Simulation summary

Calculations on a nearest-neighbor Si_Ga–Vac_Ga pair in hexagonal gallium mononitride (charge 0, spin 1, about C1 symmetry, nucleus: Ga with 4 N at 1.93 to 1.95 Å, 1.93 Å from the atom with the most spin) with HSE (remark: the ground state is unsure; the isotropic part lacks core polarization) yield a smallest-magnitude principal value of the ⁶⁹Ga hyperfine tensor of -44.8 MHz, an intermediate-magnitude principal value of the ⁶⁹Ga hyperfine tensor of -49.4 MHz and a ⁶⁹Ga A-tensor eigenvalue of largest magnitude of -50.9 MHz.

With HSE, we obtain for the Ni_Ga defect in β-gallium sesquioxide (C2/m) (charge 0, spin 1/2, on the Ga site with 6 O at a mean 2.00 Å, about C1 symmetry, nucleus: Ga with 4 O at 1.81 to 1.87 Å, 3.37 Å from the atom with the most spin) (remark: the isotropic part lacks core polarization) a smallest-magnitude principal value of the ⁶⁹Ga hyperfine tensor of 6.89 MHz, an intermediate-magnitude principal value of the ⁶⁹Ga hyperfine tensor of 8.01 MHz and a ⁶⁹Ga A-tensor eigenvalue of largest magnitude of 12.9 MHz.

With HSE, we obtain for a nearest-neighbor Li_Zn–H_i pair in InGaZnO4 (indium gallium zinc oxide) (P2/m) (Ga and Zn ordered in rows, charge +1, spin 1/2, about C1 symmetry, nucleus: Ga with 5 O at 1.85 to 2.11 Å, 1.97 Å from the atom with the most spin) (remark: the isotropic part lacks core polarization) a smallest-magnitude principal value of the ⁶⁹Ga hyperfine tensor of -60.4 MHz, an intermediate-magnitude principal value of the ⁶⁹Ga hyperfine tensor of -62.3 MHz and a ⁶⁹Ga A-tensor eigenvalue of largest magnitude of -64.5 MHz.

With HSE, we obtain for the Vac_Ga defect in cubic gallium monophosphide (charge 0, spin 3/2, about Td symmetry, nucleus: Ga with 4 P at 2.36 Å, 4.58 Å from the atom with the most spin, mean of 12 alike) (remark: the isotropic part lacks core polarization) a smallest-magnitude principal value of the ⁶⁹Ga hyperfine tensor of -3.14 MHz, an intermediate-magnitude principal value of the ⁶⁹Ga hyperfine tensor of -3.29 MHz and a ⁶⁹Ga A-tensor eigenvalue of largest magnitude of -3.51 MHz.

Calculations on a vacancy of As next to interstitial H in zinc-blende GaAs (F-43m) (charge +1, spin 1/2, about Cs symmetry, nucleus: Ga with 1 H at 1.60 Å and 3 As at 2.45 to 2.46 Å, 3.94 Å from the atom with the most spin) with HSE (remark: this charge is never the stable one; the isotropic part lacks core polarization) yield a smallest-magnitude principal value of the ⁶⁹Ga hyperfine tensor of 369 MHz, an intermediate-magnitude principal value of the ⁶⁹Ga hyperfine tensor of 371 MHz and a ⁶⁹Ga A-tensor eigenvalue of largest magnitude of 407 MHz.

With HSE, we obtain for the Ga_Hf defect in HfZrO4 (hafnium zirconate) (Pc) (polar orthorhombic phase, Hf and Zr in alternate (001) planes, charge 0, spin 1/2, about C1 symmetry, nucleus: Ga with 6 O at 1.98 to 2.05 Å, part of the defect, 2.03 Å from the atom with the most spin) (remark: a lower, rearranged state exists; the isotropic part lacks core polarization) a smallest-magnitude principal value of the ⁶⁹Ga hyperfine tensor of -75.3 MHz, an intermediate-magnitude principal value of the ⁶⁹Ga hyperfine tensor of -77.0 MHz and a ⁶⁹Ga A-tensor eigenvalue of largest magnitude of -78.6 MHz.